orthorhombic CoPt5 (Cmmm, no. 65) / LAK / net moment 0.71 μB/atom
orthorhombic Co2FeNi2Pt (Amm2, no. 38), Amm2 order with 57% unlike pairs / DFT-r2SCAN / net moment 1.40 μB/atom
rhombohedral Mn2NiO6Ti (R3, no. 146) / optB88-vdW / net moment 0.60 μB/atom
Hf2CrMoN2 (Amm2) / AM05 (remark: doubtful) / net moment 0.28 μB/atom
cubic F6KRuTl (F-43m, no. 216) / DFT-r2SCAN / net moment 0.22 μB/atom
MnPt4Cd3 (Pmmm), on the lattice of MnPt4Zn3 / DFT-PBEsol / net moment 0.56 μB/atom
hexagonal Cl3CsV (P6_3/mmc, no. 194), +1% biaxial strain in the (0001) plane / PBEsol+U (remark: doubtful: the run may have ended in a false, metastable or unconverged electronic or spin state) / net moment 0.45 μB/atom
tetragonal CeInLi2 (P4/mmm, no. 123), P4/mmm order with 67% unlike pairs / MS-PBEl / net moment 0.34 μB/atom